First-principles data

According to r²SCAN, TlNa5O4 (Pbca) has a compression modulus of 52 GPa. At the r²SCAN level, Hf7SnO15 (P21) shows a compression modulus of 161 GPa. At the r2SCAN+rVV10 level, HfY2SrSe6 (C2/m) shows a compression modulus of 35 GPa. At the r²SCAN level, platinum monosilicide (PtSi) (P2_12_12_1) shows a compression modulus of 178 GPa. At the r²SCAN level, ZrTcN3 (Cmcm) shows a compression modulus of 274 GPa. According to r2SCAN+U, brannerite-type magnesium metavanadate has a compression modulus of 60 GPa. At the r2SCAN+rVV10 level, Ba2InSb2F (P42/mcm) shows a compression modulus of 38 GPa. According to GGA-PBEsol, La4Ge4O5N6 (P2_13) has a compression modulus of 101 GPa. At the r²SCAN level, Zn4P6ON12 (I-43m) shows a compression modulus of 169 GPa. At the r2SCAN+U level, V8Ni11O32 (P-1) shows a compression modulus of 130 GPa. According to r²SCAN, TlSbO4 (P2_1/c) has a compression modulus of 152 GPa. At the r²SCAN level, Cd2SbBr2 (P2_1/c) shows a compression modulus of 25 GPa. According to r2SCAN+rVV10, Sn12IrCs3 (Fm-3) has a compression modulus of 11 GPa. At the r²SCAN level, AuCu3Ba3Si2 (P-62m) shows a compression modulus of 48 GPa. At the GGA-PBEsol level, Ga6CoFe (Cmmm) shows a compression modulus of 116 GPa. According to r²SCAN, Sc8BaAs4Se6 (Cmcm) has a compression modulus of 75 GPa. According to DFT-LDA, Al7Pd16Zr6 (Fm-3m) has a compression modulus of 183 GPa. At the GGA-PBEsol level, 9R-BaRuO3 (R-3m) shows a compression modulus of 123 GPa. According to r²SCAN, AlZn2NaTe4 (I-4) has a compression modulus of 40 GPa. At the GGA-PBEsol level, Cu12Co (Im-3) shows a compression modulus of 159 GPa. At the GGA-PBEsol level, V46PbBi (P4/mmm) shows a compression modulus of 190 GPa. According to r²SCAN, Pd2Ca3 (R-3) has a compression modulus of 42 GPa. According to r²SCAN, Sc2Zn8Mg29O40 (Pmm2) has a compression modulus of 169 GPa. At the r2SCAN+rVV10 level, Li5Si2 (R-3m) shows a compression modulus of 41 GPa. According to r²SCAN, TiNi2Ge (P6_3/mmc) has a compression modulus of 186 GPa. At the r²SCAN level, Pt7Ti (I4/mmm) shows a compression modulus of 260 GPa. According to r²SCAN, dicesium chromate (Cs2CrO4) (Pnma) has a compression modulus of 25 GPa. According to r²SCAN, PtPdSi2 (P2_1/m) has a compression modulus of 175 GPa. According to r2SCAN+U, molybdic anhydride (MoO3) (P31c) has a compression modulus of 65 GPa. According to r²SCAN, Ni4GaSi7 (I41/a) has a compression modulus of 163 GPa. At the r²SCAN level, Zn2Ni3Ge4 (P-3m1) shows a compression modulus of 120 GPa. At the r²SCAN level, MoKO3F (P2_1/m) shows a compression modulus of 39 GPa.